First-principles data

Calculations on MnGeSeTe [R3m, No. 160] with DFT (PBEsol) (remark: not the ground state; doubtful) yield a density of states within about 0.2 eV of the Fermi level of 0.328 states/eV per atom and a spin polarisation near the Fermi level of -21.77 %.
With DFT (PBE), we obtain for RhCuAl4 [P4/mmm, No. 123] (at 9 GPa) a density of states within about 0.2 eV of the Fermi level of 0.433 states/eV per atom.